First-principles data

According to DFT (PBEsol), Cs2CdClI3 (Immm) (remark: without LO-TO splitting) has a highest phonon wavenumber at q = 0 (without LO–TO splitting) of 175 1/cm.

According to WC, cubic TiCo7 (Fm-3m, cubic) has an electronic density of states near the Fermi level (within about 0.2 eV) of 1.253 states/eV per atom, a spin polarization P close to the Fermi level of -52.51 % and a max. atomic spin moment m_s of 1.667 Bohr magnetons.

At the vdW-DF-C09 level, CoCr2Se4 (C2/m) shows an electronic density of states near the Fermi level (within about 0.2 eV) of 0.458 states/eV per atom, a spin polarization P close to the Fermi level of 42.55 % and a max. atomic spin moment m_s of 3.060 Bohr magnetons.

According to sX-LDA, orthorhombic Nb2RuIrO8 (Imm2, orthorhombic) has a magnetic moment per atom of 0.1 μ_B/atom.

At the vdW-DF2 level, monoclinic MnFe3PtNi (Pm, monoclinic) shows a calculated band gap E_g of 0.0 eV.

According to evGW@r2SCAN, AlTiTaO6 (P42nm) has a calculated band gap E_g of 4.6 eV.

At the WC level, rhombohedral Hg2Mg3S4Se (R3m, rhombohedral) (+3% shear, axes [11-20] and [0001]) shows a directionally averaged hole effective mass (harmonic mean) of 0.276 m_0, a ΔE vs. the undeformed cell of 0.813 meV per atom and a τ_shear of 0.351 GPa.

At the AM05 level, hexagonal Ti3Zr3VBi2 (P-62m, hexagonal) (remark: doubtful: it includes the strain energy of another functional's geometry) shows an enthalpy of formation of -0.2 eV per atom.